With r2SCAN meta-GGA, we obtain for Cu5Zn5Ga2 (R-3m) a volume-normalized absorption cross section of a small nanosphere in water (400–700 nm) of 13 μm²/μm³ and a volume-normalized absorption cross section of a small nanosphere in water (700–1350 nm) of 4.3 μm²/μm³.
Calculations on Y3GaTe6 (Cmc2_1) with r2SCAN+rVV10 yield an electron band mass of 0.57 mₑ.
Calculations on La5NSe4 (I4/mmm) with r2SCAN+rVV10 yield a principal component of the electric field gradient at the nitrogen site of -5.04 ×10²¹ V/m², a nitrogen electric field gradient (EFG) asymmetry parameter of 0.00, a size of the N NMR quadrupolar coupling CQ of 2.49 MHz and a highest N NQR frequency of 1.87 MHz.
Calculations on RbTeF5 (Pnma) with r2SCAN meta-GGA yield a hull distance of 0.0 meV/atom, a cohesive energy Ec of 3.64 eV/atom, a crystallographic density Dx of 4.12 g/cm3 and a formation energy E_f calculated with spin–orbit coupling (SOC) of -2.566 eV/atom.
Calculations on Ba3SnI2 (C2/m) with r2SCAN+rVV10 yield an I 5p orbital occupancy per atom of 5.7 and a DOS-weighted average of E − E_VBM over occupied I 5p states of -4.73 eV.
With r2SCAN meta-GGA, we obtain for Ba2BiZnO6 (Fm-3m) an average volume of barium atoms by Bader partitioning of 22.1 Å^3, an average volume of bismuth atoms by Bader partitioning of 12.0 Å^3, an average volume of zinc atoms by Bader partitioning of 8.1 Å^3 and an average volume of oxygen atoms by Bader partitioning of 13.2 Å^3.
With r2SCAN meta-GGA, we obtain for RhCuZn2 (Fm-3m) an optical reflectivity R at 450 nm of 44 %, an optical reflectivity R at 550 nm of 59 %, an optical reflectivity R at 633 nm of 63 % and an optical reflectivity R at 650 nm of 64 %.
With r2SCAN meta-GGA, we obtain for Ba2Zn2(PO4)2(TeO3) (P2_1/c) a Te 5s orbital occupancy per atom of 1.3, a DOS-weighted average of E − E_VBM over occupied Te 5s states of -7.69 eV, a Te 5p orbital occupancy per atom of 1.9, a DOS-weighted average of E − E_VBM over occupied Te 5p states of -3.83 eV, an O 2p orbital occupancy per atom of 5.2 and a DOS-weighted average of E − E_VBM over occupied O 2p states of -2.66 eV.
With r2SCAN+U, we obtain for CsUNpO6 (Imma) a Np 6d orbital occupancy per atom of 1.5, a DOS-weighted average of E − E_VBM over occupied Np 6d states of -3.88 eV, a Np 5f orbital occupancy per atom of 3.6, a DOS-weighted average of E − E_VBM over occupied Np 5f states of -1.60 eV, an O 2p orbital occupancy per atom of 4.6 and a DOS-weighted average of E − E_VBM over occupied O 2p states of -2.88 eV.
Calculations on CsAgTeF6 (P1) with HSE06 hybrid DFT yield a calculated VBM–CBM gap of 5.12 eV.
Calculations on ScNbSnC (P6_3mc) with r2SCAN meta-GGA yield an unscreened plasma frequency of 4.18 eV, a √⟨v_F²⟩ of 5.30 ×10⁵ m/s, a ρλ of 15.6 ×10⁻¹⁶ Ω m², a smallest principal plasma frequency of 3.22 eV, a maximum plasma frequency of 4.59 eV and a product of bulk resistivity and mean free path (ρ0λ) along the optimal axis of 13.0 ×10⁻¹⁶ Ω m².
With r2SCAN+rVV10, we obtain for Cu2NiTe3 (P2_1/m) a principal component of the electric field gradient at the nickel site of 2.15 ×10²¹ V/m², a nickel electric field gradient (EFG) asymmetry parameter of 0.23, a size of the Ni NMR quadrupolar coupling CQ of 8.44 MHz and a highest Ni NQR frequency of 4.25 MHz.